Computed values

DFT-PBEsol run on Ru6Ir [P-3m1, no. 164] finished: average volume per atom = 13 Å³/atom
DFT (LDA) run on Cr2OSI2 [Pmm2, no. 25], at 2 GPa finished: maximum local spin moment = 3.216 μB
TPSS run on ScYO3 [R32, no. 155] finished: computed Eg^dir = 4.667 eV
DFT-PBEsol run on Ta2O5 [C2/m] finished: formation energy per atom = -2.9 eV per atom; vs experiment: Ta2O5 (phase not stated): formation enthalpy = -2027 kJ/mol
HSE06@PBE run on MgTeO [R3] finished: computed Eg^dir = 1.024 eV
DFT-PBE run on LaGdV2O6 [P4/mmm, no. 123], at 4 GPa (remark: not the ground state) finished: average volume per atom = 11 Å³/atom
DFT-r2SCAN run on Ba2NbSnO6 [P4/mmm, no. 123] (remark: doubtful) finished: density of states within about 0.2 eV of the Fermi energy = 0.188 states/eV per atom
DFT-PBEsol run on MgZn [P6_3/mmc, no. 194], under biaxial strain of -1% in the (0001) plane (remark: doubtful) finished: energy relative to the unstrained structure = 1.092 meV atom⁻¹